First-principles data

formula & case & theory & remark & result \\
\hline
clean NiSi(010) surface (indexed in Pnma with b as the shortest axis) & C atom (bonded to H and 2 C; one of 2 alike) of intact adsorbed RuCp2, adsorption density 0.89 nm⁻² & PBEsol ΔSCF on r2SCAN+rVV10 geometries & its lab check passed, but had no case like this; the thin slab distorts; the surface is metastable, as it has a lower form; partly dissociated, with a bond stretched by over 18% & BE(C 1s) relative to the Fermi edge with single-line experimental calibration 284.23 eV \\
hydroxylated α-Al2O3 (0001) facet with bridge-bonded OH at a surface concentration of 15.3/nm² & C atom (in a molecule with no bond to the surface; bonded to H, 2 C and Ru; one of 8 alike) of intact adsorbed Ru(EtCp)2, adsorption density 0.73 nm⁻² & HSE06 ΔSCF on r2SCAN+rVV10 geometries & its lab check passed, but had no case like this & C 1s BE (vs. E_vac of the adsorbate-free surface, one-point calibration to experiment) 288.95 eV \\